DFT results

formula	case	functional	final number of arsenic vacancies (V_As)	final number of gallium vacancies (V_Ga)	final number of indium vacancies (V_In)	final N_int + N_off-site + N_antisite	number of atoms relocated to another lattice site of their own species	final PKA displacement [angstrom]
GaInAs2	struck In lattice atom, CuAu-ordered zinc blende, PKA bonded to 4 As, 144-atom supercell, 0 K, recoil along [1 0.68 -0.52], 62° from the nearest bond direction, impact parameter 1.3 Å to the As atom 4.7 Å ahead, single trajectory at E_PKA = 10.9 eV	r2SCAN molecular dynamics	0.00	0.00	1	1	0.00	5.0